r2SCAN meta-GGA predicts that tetragonal Gd₃Cu₂CmO₈ in P4mm has a volume of 13 Å³ per atom. r2SCAN meta-GGA predicts that rhombohedral Y₈GaSe₄S₃ in R3̄m has a volume of 23 Å³ per atom. r2SCAN meta-GGA gives monoclinic YbPuGe₂O₇ in C2 a volume of 14 Å³ per atom. r2SCAN meta-GGA predicts that Pd4SiP in Pnma has a volume of 14 Å³ per atom. r2SCAN meta-GGA predicts that tetragonal CaYGa₄ in I4̄m2 has a volume of 22 Å³ per atom. r²SCAN+rVV10 gives LaAs3S6 in P21/m a volume of 23 Å³ per atom. r2SCAN meta-GGA gives cubic Mg₂AuZn in Fm3̄m a volume of 17 Å³ per atom. r²SCAN+rVV10 predicts that C8H18Cl3O5Pr in P-1 has a volume of 10 Å³ per atom. r2SCAN meta-GGA gives orthorhombic Ti₅Ga₂As₂ in Cmce a volume of 16 Å³ per atom. r²SCAN+rVV10 gives C36H34O4 in P-1 a volume of 9 Å³ per atom. r2SCAN meta-GGA gives ScMgPd4Sn2 in R-3m a volume of 17 Å³ per atom. r2SCAN meta-GGA gives tetragonal Hf₂VPd₉ in P4/mmm a volume of 15 Å³ per atom. r2SCAN meta-GGA gives CsRb2CdF6 in P-1 a volume of 21 Å³ per atom. r2SCAN meta-GGA predicts that LaPdGa3 in I-4m2 has a volume of 20 Å³ per atom. r2SCAN meta-GGA predicts that BaAgGa2Sn in Imm2 has a volume of 25 Å³ per atom. r2SCAN meta-GGA gives monoclinic Sc₄Ti₂N₃S₃ in C2/c a volume of 14 Å³ per atom.